{"formula": "clean MgO(100)", "case": "surface Mg atom (bonded to 5 O, and to Cl of the adsorbate; 0.1 Å above the adsorbate-free surface's top heavy atom; one of 4 alike) beside intact adsorbed SiCl4, coverage = 0.71/nm2", "xc": "r2SCAN on r2SCAN+rVV10 geometries", "remark": "a bond of the surface opens", "Bader charge on Mg in the ground state [e]": 1.68, "net Bader charge of the core-ionized magnesium atom, core-hole charge included [e]": 2.27}
{"formula": "interstitial Mg atom in organosilicate glass (SiCOH) with CH3:Si = 1:1", "case": "for q = +2, averaged over cells with only the lowest-energy site of each counted", "xc": "r2SCAN", "remark": "the glass is a bond-switching model", "Bader effective charge of Mg, positive for electron loss [e]": 1.78, "N↑ − N↓ [μ_B]": 0}